Calculated properties

the aqueous equilibrium [Zn(H2O)6]²⁺ + CH3S⁻ ⇌ [Zn(CH3S)(H2O)4]⁺ + 2 H2O (ligand, in any protonation state: methanethiolate) was studied in r2SCAN-D4/SMD//B3LYP-D4 with 12 explicit outer waters (remark: the same calculation in ωB97M-V/SMD missed its lab check; the method's mean absolute error on like measurements is 1.9 log units; a structure keeps a stray imaginary mode), where its lg K for complex formation at 25 °C equals 7.4.